First-principles data

LDA run on Y₂Si (space group I4/mcm, #140) (remark: doubtful: it includes the strain energy of another functional's geometry) finished: energy of formation = -0.5 eV/atom
WC run on Ta₂Hf (space group P6̄2m, #189) (remark: doubtful: it includes the strain energy of another functional's geometry) finished: energy of formation = 0.3 eV/atom
r2SCAN run on B2 TlMg (space group Pm3̄m, #221) finished: energy of formation = 0.0 eV/atom; vs measured: formation enthalpy -12 kcal/mol, or -0.26 eV/atom (298 K)
PBEsol run on Ga₂MgPdLa (space group F222, #22) (remark: doubtful: it relaxed to a cell whose proportions differ from the given one's by over 8%) finished: energy of formation = -0.6 eV/atom
HSE06 run on ZnPb₄Se₂Te₃ (space group R3m, #160) finished: energy of formation = -0.5 eV/atom
LDA run on ordered Hg₀.₅Cd₀.₅Te (space group Pmc2₁, #26) finished: energy of formation = -0.2 eV/atom
SevenNet-0 (machine-learned potential) run on ordered Hf₁.₂₅Zr₀.₇₅O (space group Cm, #8) finished: energy of formation = -1.7 eV/atom
SCAN run on Sn₂HfGeO₈ (space group Cmm2, #35) (remark: doubtful: it includes the strain energy of another functional's geometry) finished: energy of formation = -2.3 eV/atom
BLYP+D3(BJ) run on AlGaNP (space group Pmc2₁, #26) (remark: doubtful: it includes the strain energy of another functional's geometry) finished: energy of formation = -0.8 eV/atom
LAK run on Ga₄As₃Bi (space group P4̄3m, #215) finished: energy of formation = -0.3 eV/atom
HSE06 run on NbPtGe (space group P21/m) finished: energy of formation = -0.6 eV/atom
r²SCAN+D3(BJ) run on AlIr₂TaCa (space group I4̄m2, #119) finished: energy of formation = -0.7 eV/atom